Simulation summary

1. tetragonal Os₂Al₃ [#139], ideal stoichiometry: r²SCAN + transition-state theory with r²SCAN vibrations (remark: this method missed its lab check on diffusion in compounds; a lower path may exist; uses lower magnetic states in which it wasn't relaxed) Ea of Os net-transport diffusivity (not tracer) at 300 °C, ∥ c 5.84 eV, log10 D_Os (cm²/s) at 100 °C, ∥ c, net transport, not tracer -80.4, log10 D_Os (cm²/s) at 300 °C, ∥ c, net transport, not tracer -52.8, log10 D_Os (cm²/s) at 400 °C, ∥ c, net transport, not tracer -45.2, D0 of Os for net transport (not tracer), ∥ c 0.04 cm²/s, c-axis diffusion activation volume of Os for net transport, not tracer diffusion 1.12 atomic volumes